First-principles data

At the DFT (r2SCAN) level, a (001) slab of RhPdP in Pnma (Pd termination above P) shows a specific surface energy of 1.5 J m⁻².

At the DFT (r2SCAN) level, a (10-10) slab of Na₆CoSe₄ in P6₃mc (Na termination above 2 Na) shows a specific surface energy of 0.3 J m⁻².

According to r²SCAN+rVV10, a (20-1) slab of Tl₂Cu₂Hf₃Se₈ in C2/m (Tl termination above Se) has a specific surface energy of 0.3 J m⁻².

According to DFT (r2SCAN), the (100) surface of TbAg2In in Fm-3m (ending in half a plane of Ag over TbIn) has a specific surface energy of 1.2 J m⁻².

According to DFT (r2SCAN), a (001) slab of SnSiO₃ in P2/c (a half-occupied layer of O termination above O, O and Sn₂O) has a specific surface energy of 0.9 J m⁻².

At the DFT (r2SCAN) level, a (103) slab of TiTa₂C₃ in Immm (TiTa₂C₃ termination above TiTa₂C₃) shows a specific surface energy of 1.8 J m⁻².

At the r²SCAN+rVV10 level, a (010) slab of CaBi₂F₁₂ in P-1 (2 F termination above Bi, 4 F and Ca) shows a specific surface energy of 0.3 J m⁻².

At the DFT (r2SCAN) level, a (101) slab of NiIr in I4₁/amd (Ni termination above Ir) shows a specific surface energy of 2.7 J m⁻².

According to DFT (r2SCAN), the (010) surface of SrPb in Cmcm (ending in Sr over Pb) has a specific surface energy of 0.4 J m⁻².

At the DFT (r2SCAN) level, a (101) slab of Co₂O(PO₄) in I4₁/amd (a half-occupied layer of Co termination above O) shows a specific surface energy of 1.1 J m⁻².

At the DFT (r2SCAN) level, the (14-50) surface of La3YO6 in R-3 (ending in O over LaO) shows a specific surface energy of 1.2 J m⁻².

At the DFT (r2SCAN) level, a (201) slab of YSc₃O₆ in Ia-3 (O termination above ScO, Sc and 4 O) shows a specific surface energy of 1.8 J m⁻².

According to DFT (r2SCAN), a (10-11) slab of Ti₆Al₂N in P-3m1 (2 Ti termination above TiAl) has a specific surface energy of 2.3 J m⁻².

At the r²SCAN+rVV10 level, the (101) surface of Sr4SeS3 in C2/m (ending in Sr4SeS3 over Sr4SeS3) shows a specific surface energy of 0.6 J m⁻².

At the DFT (r2SCAN) level, a (001) slab of α-Cu₂P₂O₇ (Cu termination above 2 O) shows a specific surface energy of 0.7 J m⁻².

According to DFT (r2SCAN), a (101) slab of YbAg₂ in I4/mmm (Ag termination above Yb) has a specific surface energy of 1.1 J m⁻².